First-principles data

With PBE+U, we obtain for ordered Fe2Al0.5Ga0.5O4 (space group No. 216) a total magnetic moment per atom of 1.29 Bohr magnetons per atom. Calculations on SnMgTiTe4 (space group R3m) with rVV10 yield a total magnetic moment per atom of 0.05 Bohr magnetons per atom.